Simulation summary

Sn3Cu2Au(11-20) surface (R-3, #148), 10.9 Å thick layer by r2SCAN -> workfunction 4.4 eV
Ag3Au4La2, slab cut parallel to the (001) plane, ~7 Å thick, indexed on the ordered crystal's axes, outermost Au replaced by Zn by PBEsol -> workfunction 3.7 eV
Sr6RhSb2 (P-62m), (10-10) surface, 22.5 Å film by r2SCAN -> workfunction 2.4 eV
InAu3Mg4(10-10) surface (R-3m, #166), 5.4 Å thick layer by PBEsol (remark: doubtful: the cells may differ in a second way, such as a distortion that only some of them made, so their differences needn't come from the stated change) -> workfunction 4.0 eV
MoTa2(110) surface (I4/mmm, #139), 9.1 Å thick layer by rMS-RPBEl -> workfunction 4.5 eV
InZr3(10-10) surface (P6_3/mmc, #194), 10.8 Å thick layer by r2SCAN+D3(BJ)-ATM -> workfunction 3.3 eV
Hf6C3N2O (C2/m), (100) surface, 20.5 Å film by LDA -> workfunction 2.9 eV
CuAl2-type In2Ag(100) surface, 6.8 Å thick layer by BEEF-vdW -> workfunction 4.2 eV
Al5Ru6Ti(010) surface (Cmmm, #65), 6.3 Å thick layer by HISS -> workfunction 4.8 eV
NiBi4 (P4/nbm), (100) surface, 6.5 Å film by r2SCAN -> workfunction 3.9 eV
SrGa2Al (Pnma), (001) surface, 11.4 Å film by WC -> workfunction 3.2 eV
SrLaZn2Si2, (11-20) film, about 8 Å thick (on the ordered crystal's own axes), with Y for the outermost La by r2SCAN -> workfunction 3.4 eV
InGaTe (P3m1), (11-20) surface, 8.3 Å film by r2SCAN -> workfunction 3.9 eV
Co2CaP2, slab cut parallel to the (100) plane, ~8 Å thick, indexed on the ordered crystal's axes, outermost Ca replaced by Sr by r2SCAN -> workfunction 3.4 eV
Zn2Ag3La(10-10) surface (P6_3/mmc, #194), 11.8 Å thick layer by vdW-DF-C09 -> workfunction 3.5 eV
Nb2HfGe, slab cut parallel to the (001) plane, ca. 8 Å thick, in the ordered crystal's own setting by HSE06 -> workfunction 4.2 eV
Nb3Pd2 (I4/mmm), (101) surface, 11.0 Å film by PBEsol -> workfunction 4.4 eV
FePd6Zn5 (C2/m), (100) surface, 13.0 Å film by r2SCAN+rVV10 -> workfunction 4.8 eV
Ta2ZrC(100) surface (Cmmm, #65), 9.6 Å thick layer by PBEsol+SOC -> workfunction 4.4 eV
PtCuAl (P-3m1), (11-20) surface, 6.4 Å film by r2SCAN -> workfunction 4.9 eV
Al4Ru5W(110) surface (P4/mmm, #123), 8.4 Å thick layer by r2SCAN+SOC -> workfunction 4.8 eV
Ag3Au2La4(11-20) surface (P-3m1, #164), 10.2 Å thick layer by PBEsol -> workfunction 3.1 eV
LaCa5N4(010) surface (C2/m, #12), 5.4 Å thick layer by WC -> workfunction 1.1 eV
NiSe (R-3m, #166), isolated sheet, thickness of 3 layers by optB86b-vdW -> workfunction 4.8 eV